Crystal; Space group; System; Functional; Lowest optical phonon frequency at Γ (imaginary shown as negative) [1/cm]
RhO2F6; P-1; at 2 GPa; rVV10; 85.68
ZrTa2C; Cmmm, no. 65; +2% (001) biaxial strain; r²SCAN; 112.5